near-interface oxygen vacancy in a-HfO₂/a-In₃GaZn₂O₈, 0.5 Å into the amorphous In3GaZn2O8 from interface 1 by TASK (remark: one site in one model; a metastable level in HSE06; the glass itself may hold the carrier; the same calculation in HSE06 missed its lab check) → defect level (+1/0) above EV of a-In₃GaZn₂O₈ 0.29 eV
near-interface oxygen vacancy in a-Al₂O₃/a-In₃GaZn₂O₈, 0.6 Å into the amorphous In3GaZn2O8 from interface 2, at a site bonded to 1 Al + 1 Ga + 1 In by TASK (remark: one site in one model; one charge is only metastable; the glass itself may hold the carrier; not converged with the cell's size; a lower structure may be missing; the same calculation in HSE06 missed its lab check) → defect level (+2/+1) above EV of a-In₃GaZn₂O₈ 2.40 eV